Simulation summary

monoclinic AuGeTe (No. 14) by r2SCAN+rVV10 → mean Bader basin volume (Au) 24.3 Å³, mean Bader basin volume (Ge) 19.7 Å³, mean Bader basin volume (Te) 30.4 Å³
orthorhombic SnAl2Ba3Si (No. 44) by r2SCAN → electrons per atom (filled shells, Ba 5p) 6.0, band centre from the Fermi level (filled shells, Ba 5p) -14.03 eV, electrons per atom (filled shells, Al 3p) 2.6, band centre from the Fermi level (filled shells, Al 3p) -2.40 eV, electrons per atom (filled shells, Sn 5s) 1.5, band centre from the Fermi level (filled shells, Sn 5s) -7.20 eV